First-principles data

amorphous Si₃N₄ with 4.3 NH₂ and 4.3 NH per 100 Å² of surface, reaction [C2H3O2]* + MoOF4 → F* + [C2H3O2]MoOF3 at a full inhibitor layer of acetic acid (bound by AcOH + NH2* → C2H3O2* + NH3; 4.3 per nm²), 1.16 nm² supercell, gas pressure 10 Pa
functional: transition-state theory on optB88-vdW//r²SCAN+rVV10
remark: not checked against measurements; a higher saddle may lie on the way; an unconfirmed saddle; its edge-sharing tetrahedra may be unusually reactive; one patch of a glass that a learned potential made; the slab has a lower form; with estimated vibrations
lg(k/s⁻¹) for the reaction starting from the adsorbed state, 400 °C: -0.9

amorphous SiO2 with 4.1 OH per nm², reaction O-[C5H15N2Si]* + Ru(EtCp)2 → O-Ru(EtCp)* + [C5H15N2Si]EtCp (Ru(EtCp)2 = bis(ethylcyclopentadienyl)ruthenium) at a full inhibitor layer of tris(dimethylamino)(methyl)silane (bound by SiMe(NMe2)3 + H* → SiC5H15N2* + C2H7N; 1.4 per nm²), 1.45 nm² cell, gas at 10 Pa
functional: transition-state theory on rev-vdW-DF2//r²SCAN+rVV10
remark: not checked against measurements; from a constrained structure, not a true saddle; one patch of a glass that a learned potential made; the slab has a lower form; with estimated vibrations
lg(k/s⁻¹) for the reaction starting from the adsorbed state, 250 °C: -35.5

bare (110) face of tungsten, reaction Hf(OtBu)4 → Hf(OtBu)3* + OtBu* (Hf(OtBu)4 = tetrakis(tert-butoxo)hafnium) at a full inhibitor layer of ethanol (bound by EtOH → C2H5O* + ½ H2; 6.7 per nm²), 1.48 nm² supercell, gas pressure 10 Pa
functional: transition-state theory on optB88-vdW//r²SCAN+rVV10
remark: not checked against measurements; from a constrained structure, not a true saddle; with estimated vibrations
lg(k/s⁻¹) for the reaction starting from the adsorbed state, 250 °C: -58.7

a-HfO₂ slab with 6.7 surface OH per nm², reaction [C2H5O]* + MoCl5 → Cl* + [C2H5O]MoCl4 at a full inhibitor layer of ethanol (bound by EtOH + OH* → C2H5O* + H2O; 5.9 per nm²), 1.19 nm² supercell, gas pressure 10 Pa
functional: transition-state theory on optB88-vdW//r²SCAN+rVV10
remark: not checked against measurements; an unconfirmed saddle; one patch of a glass that a learned potential made; with estimated vibrations
lg(k/s⁻¹) for the reaction starting from the adsorbed state, 400 °C: 1.7

bare (111) face of copper, reaction [Cl]* + Ru(EtCp)2 → EtCp* + [Cl]Ru(EtCp) (Ru(EtCp)2 = bis(ethylcyclopentadienyl)ruthenium) at a full inhibitor layer of trichloro(propyl)silane (bound by Si(nPr)Cl3 → SiC3H7Cl2* + Cl*; 2.0 per nm²), less one molecule per cell,, 1.48 nm² supercell, gas pressure 10 Pa
functional: transition-state theory on rev-vdW-DF2//r²SCAN+rVV10
remark: not checked against measurements; a lower path may exist; from a constrained structure, not a true saddle; the products lie above the transition state; with estimated vibrations
lg(k/s⁻¹) for the reaction starting from the adsorbed state, 250 °C: -9.3

a-Al₂O₃ slab with 7.2 surface OH per nm², reaction O-H* + MoCl5 → O-MoCl4* + HCl at a full inhibitor layer of hexanethiol (bound by HexSH + OH* → C6H13S* + H2O; 4.5 per nm²), 1.11 nm² supercell, gas pressure 10 Pa
functional: transition-state theory on rev-vdW-DF2//r²SCAN+rVV10
remark: not checked against measurements; from a constrained structure, not a true saddle; one patch of a glass that a learned potential made; the slab has a lower form; with estimated vibrations
lg(k/s⁻¹) for the reaction starting from the adsorbed state, 400 °C: -6.0

a-Ta₂O₅ slab with 4.7 surface OH per nm², reaction [C4H9S]* + Ru(tmm)(CO)3 → [C4H9S]Ru(tmm)(CO)2* + CO (Ru(tmm)(CO)3 = tricarbonyl(trimethylenemethane)ruthenium) at a full inhibitor layer of butanethiol (bound by BuSH + OH* → C4H9S* + H2O; 3.1 per nm²), less one molecule per cell,, 1.27 nm² supercell, gas pressure 10 Pa
functional: transition-state theory on ωB97M-V//r²SCAN+rVV10
remark: not checked against measurements; an unconfirmed saddle; one patch of a glass that a learned potential made; the slab has a lower form; with estimated vibrations
lg(k/s⁻¹) for the reaction starting from the adsorbed state, 250 °C: -6.8

bare (0001) face of ruthenium, reaction AlMe2(OiPr) → AlMe(OiPr)* + Me* (AlMe2(OiPr) = isopropoxodimethylaluminium) at a full inhibitor layer of acetic acid (bound by AcOH → C2H3O2* + ½ H2; 7.6 per nm²), 1.57 nm² supercell, gas pressure 10 Pa
functional: transition-state theory on rev-vdW-DF2//r²SCAN+rVV10
remark: not checked against measurements; from a constrained structure, not a true saddle; with estimated vibrations
lg(k/s⁻¹) for the reaction starting from the adsorbed state, 250 °C: -30.6

bare Mo(110), reaction Mo(PhEt)2 → Mo(PhEt)* + PhEt* (Mo(PhEt)2 = bis(ethylbenzene)molybdenum) at a full inhibitor layer of butanethiol (bound by BuSH → C4H9S* + ½ H2; 5.9 per nm²), 1.54 nm² cell, gas at 10 Pa
functional: transition-state theory on optB88-vdW//r²SCAN+rVV10
remark: not checked against measurements; a surface atom is drawn up, over an unknown barrier; from a constrained structure, not a true saddle; the top may be a constrained point on the way into the layer; with estimated vibrations
lg(k/s⁻¹) for the reaction starting from the adsorbed state, 250 °C: -73.4

TiN (100), bare, reaction [C4H9O3P]H* + Mo(NtBu)2(NMe2)2 → [C4H9O3P]Mo(NtBu)2(NMe2)* + HNMe2 (Mo(NtBu)2(NMe2)2 = bis(tert-butylimido)bis(dimethylamido)molybdenum) at a full inhibitor layer of butylphosphonic acid (bound by BuPO3H2 → PC4H10O3* + ½ H2; 5.6 per nm²), 1.78 nm² supercell, gas pressure 10 Pa
functional: transition-state theory on optB88-vdW//r²SCAN+rVV10
remark: not checked against measurements; from a constrained structure, not a true saddle; its electronic state is in doubt; with estimated vibrations
lg(k/s⁻¹) for the reaction starting from the adsorbed state, 250 °C: -81.2